DFT results

According to r2SCAN+rVV10, C10H8N2O8Se2V2 (P-1) has an electron mass (at 2° from [011]) of 5.6 m_e and an electron mass (at 2° from the normal to the bc plane) of 21 m_e.

According to r2SCAN+U, CoAcAsO6 (C2) has an electron mass (at 3° from the normal to the bc plane) of 8.3 m_e, an electron mass (at 3° from c) of 34 m_e and an electron mass (along b) of 44 m_e.

At the r2SCAN+rVV10 level, C16H14BrNO4 (P21) shows an electron mass (along b) of 3.3 m_e.

According to r2SCAN+rVV10, C12H14CoLiN10O2 (C2/c) has an electron mass (along b) of 40 m_e and an electron mass (along c) of 47 m_e.

At the r2SCAN+rVV10 level, C16H14N2OS (P21) shows an electron mass (at 10° from a) of 14 m_e and an electron mass (along b) of 20 m_e.

According to r2SCAN+rVV10, Rb2NiCrS4 (Fddd) has an electron mass (along b) of 3.4 m_e, an electron mass (along a) of 5.4 m_e and an electron mass (along c) of 9.0 m_e.

According to r2SCAN+rVV10, ZnCaRb2As2 (Ibam) has an electron mass (along c) of 0.18 m_e, an electron mass (along a) of 0.21 m_e and an electron mass (along b) of 0.22 m_e.

According to r2SCAN meta-GGA, BiAlO3 (C2/c) has an electron mass (along [10−1]) of 0.23 m_e, an electron mass (along b) of 0.39 m_e and an electron mass (along [101]) of 0.48 m_e.

At the r2SCAN meta-GGA level, KDP-type NH6AsO4 shows an electron mass (in the ab plane) of 0.51 m_e and an electron mass (along c) of 0.61 m_e.

According to r2SCAN+U, SnMnMgO4 (Imma) has an electron mass (along c) of 0.32 m_e, an electron mass (along b) of 0.32 m_e and an electron mass (along a) of 0.33 m_e.

According to r2SCAN+rVV10, CaZn2Sb2 (P-3m1) has an electron mass (in the ab plane) of 0.097 m_e and an electron mass (along c) of 3.1 m_e.

According to r2SCAN+rVV10, ZrRb2Cl8 (C2/m) has an electron mass (along [101]) of 0.67 m_e.

At the r2SCAN+U level, MoW3Tl2O12 (C2/m) shows an electron mass (along a) of 0.69 m_e, an electron mass (along b) of 0.91 m_e and an electron mass (normal to the ab plane) of 2.0 m_e.

According to r2SCAN+rVV10, Sc2YLi3Te6 (C2/m) has an electron mass (along b) of 0.46 m_e, an electron mass (at 4° from a) of 0.48 m_e and an electron mass (at 4° from the normal to the ab plane) of 0.70 m_e.

At the r2SCAN meta-GGA level, inverse spinel TiMg2O4 (Imma) shows an electron mass (along b) of 0.87 m_e, an electron mass (along a) of 2.3 m_e and an electron mass (along c) of 14 m_e.

According to r2SCAN+rVV10, NbSeBr3 (P2/c) has an electron mass (at 2° from the normal to the ab plane) of 0.82 m_e, an electron mass (at 2° from a) of 4.2 m_e and an electron mass (along b) of 5.0 m_e.